{"formula": "Sn4SSe2Te", "sg": "Cmmm, No. 65", "case": "cell parameters taken from Pb4SSe2Te", "xc": "r2SCAN", "lowest q = 0 optical phonon frequency ν_opt (minus sign if imaginary) [cm^-1]": -96.52}
{"formula": "iron bismuth telluride FeBiTe", "sg": "P2_1/c, No. 14", "xc": "MS0", "heat of formation [eV/atom]": -0.02}
{"formula": "BeHg3S2Se2", "sg": "Fmm2", "xc": "PET-MAD-S 1.6 (machine-learned potential)", "isotropic shear modulus μ (Hill approximation) [GPa]": 21.52, "E_Hill [GPa]": 57.35, "highest Γ-point phonon frequency of the simulation cell [cm^-1]": 553.9, "energy relative to the composition-weighted average of Be2SSe and Hg2SSe in their P-4m2 forms [meV per atom]": 5.955, "isotropic Poisson ratio (VRH)": 0.332, "polycrystalline longitudinal elastic wave velocity v_l [km s⁻¹]": 3.461}
{"formula": "intermetallic CaSc2Ru", "sg": "P4/mmm, No. 123", "xc": "PBEsol", "volume per atom [Å³/atom]": 23.2}
{"formula": "GaAlSb2", "sg": "R3m", "xc": "HSE06", "volume per atom [Å³/atom]": 29.1}
{"formula": "Al3As2P", "sg": "P3m1, No. 156", "xc": "PBEsol", "bulk modulus B_0 [GPa]": 77}
{"formula": "wurtzite ZnS", "sg": "P63mc", "case": "-1% biaxial strain in the (10-10) plane", "xc": "PET-OMAD-S (machine-learned potential)", "E(ε) − E(0) [meV per atom]": 1.679, "mean biaxial stress (tension positive) [GPa]": -1.404}
{"formula": "manganese hafnium nitride MnHfN2", "sg": "P3m1, No. 156", "xc": "r2SCAN", "remark": "doubtful: a missing or small moment may come from starting with too little spin, or none; without LO-TO splitting", "maximum zone-center phonon frequency (no LO-TO splitting) [cm^-1]": 710}
{"formula": "scandium indium nitride Sc2InN3", "sg": "Cmcm, No. 63", "xc": "r2SCAN", "volume per atom [Å³/atom]": 11.8}
{"formula": "intermetallic MgTiAuCu", "sg": "F-43m, No. 216", "xc": "PBEsol", "heat of formation [eV/atom]": -0.30}
{"formula": "Ba2SbBr", "sg": "P4/mmm, No. 123", "xc": "HSE06", "remark": "doubtful", "calculated bandgap [eV]": 0.30}
{"formula": "intermetallic CuAu2In4", "sg": "R-3m, No. 166", "xc": "AM05", "remark": "doubtful: it includes the strain energy of another functional's geometry", "heat of formation [eV/atom]": -0.14}